First-principles data

Calculations on Si antisite (Co site, 3.0 Å below the surface) in Co/Si-terminated CoSi(100) with RPBE on rescaled rev-vdW-DF2 geometries (remark: the same calculation in rev-vdW-DF2 missed its lab check on pure metals; the clean slab may be magnetic; metastable, as a structure with a displaced host atom lies lower) yield a Si-for-Co substitutional energy E_subst (reference states: pure solid Si, pure ferromagnetic solid Co) of 2.02 eV.
Calculations on Sb in place of one Si atom in the top plane of the Si-terminated C54-TiSi2(111) surface (axes a < b < c) with BEEF-vdW on rescaled rev-vdW-DF2 geometries (remark: the same calculation in rev-vdW-DF2 missed its lab check on pure metals; the clean surface is partly reconstructed) yield a substitutional impurity formation energy (μ_Sb set by gaseous SbH3 minus 3/2 H2, μ_Si by bulk solid Si) of -1.86 eV and a segregation energy ΔE_seg referenced to a like site 4.4 Å beneath the surface (negative values favour this site) of -1.85 eV.